Simulation summary

## rhombohedral Ti₂InN [R3m], (112̄0)-oriented surface, 6.1 Å slab
r2SCAN meta-GGA results
average nearest-neighbor distance ⟨d_NN⟩: 2.209 Å
distance between the top and bottom atomic planes of the slab: 4.633 Å
minimum nearest-neighbour distance: 1.912 Å

## tetragonal V₅Al₃ [I4/mmm], (100)-oriented surface, 3.7 Å slab
r2SCAN meta-GGA results
average nearest-neighbor distance ⟨d_NN⟩: 2.503 Å
distance between the top and bottom atomic planes of the slab: 2.738 Å
minimum nearest-neighbour distance: 2.396 Å

## rhombohedral SrMnF₆ [R3̄m], (112̄0)-oriented surface, 7.1 Å slab
HSE06 hybrid DFT results
average nearest-neighbor distance ⟨d_NN⟩: 1.894 Å
distance between the top and bottom atomic planes of the slab: 6.181 Å
minimum nearest-neighbour distance: 1.764 Å

## monoclinic Pt₇Cu₅ [C2/m], (010)-oriented surface, 8.1 Å slab
r2SCAN meta-GGA results
average nearest-neighbor distance ⟨d_NN⟩: 2.582 Å
distance between the top and bottom atomic planes of the slab: 6.636 Å
minimum nearest-neighbour distance: 2.517 Å

## tetragonal VSn [I4/mmm], (101)-oriented surface, 12.4 Å slab
r2SCAN meta-GGA results
average nearest-neighbor distance ⟨d_NN⟩: 2.610 Å
distance between the top and bottom atomic planes of the slab: 10.70 Å
minimum nearest-neighbour distance: 2.402 Å

## trigonal Co₂AuCuSn₄ [P3̄m1], (101̄0)-oriented surface, 7.0 Å slab
r2SCAN meta-GGA results
average nearest-neighbor distance ⟨d_NN⟩: 2.516 Å
distance between the top and bottom atomic planes of the slab: 5.624 Å
minimum nearest-neighbour distance: 2.473 Å

## hexagonal Pd₃Cu [P6₃/mmc], (0001)-oriented surface, 8.9 Å slab
r2SCAN meta-GGA results
average nearest-neighbor distance ⟨d_NN⟩: 2.676 Å
distance between the top and bottom atomic planes of the slab: 6.705 Å
minimum nearest-neighbour distance: 2.666 Å

## K2NiF4-type K2CoF4 [I4/mmm], (001) surface, 19.6 Å film
r2SCAN meta-GGA results
average nearest-neighbor distance ⟨d_NN⟩: 2.199 Å
distance between the top and bottom atomic planes of the slab: 17.02 Å
minimum nearest-neighbour distance: 1.997 Å

## rhombohedral PtNi₃ [R3̄m], (101̄0)-oriented surface, 4.5 Å slab
r2SCAN meta-GGA results
average nearest-neighbor distance ⟨d_NN⟩: 2.420 Å
distance between the top and bottom atomic planes of the slab: 3.509 Å
minimum nearest-neighbour distance: 2.338 Å

## hexagonal ordered Ba₀.₇₅Sr₀.₂₅ [P6̄m2], (112̄0)-oriented surface, 8.6 Å slab
r2SCAN meta-GGA results
average nearest-neighbor distance ⟨d_NN⟩: 4.358 Å
distance between the top and bottom atomic planes of the slab: 7.329 Å
minimum nearest-neighbour distance: 4.283 Å

## GeTe [P3m1], sheet, 1 layer
r2SCAN+rVV10 results
average nearest-neighbor distance ⟨d_NN⟩: 2.729 Å
thickness d from the bottommost to the topmost atom: 1.546 Å
unit cell dimension a: 3.896 Å

## cubic MgPtAgGa [F4̄3m], (110)-oriented surface, 11.1 Å slab
r2SCAN meta-GGA results
average nearest-neighbor distance ⟨d_NN⟩: 2.648 Å
distance between the top and bottom atomic planes of the slab: 9.696 Å
minimum nearest-neighbour distance: 2.502 Å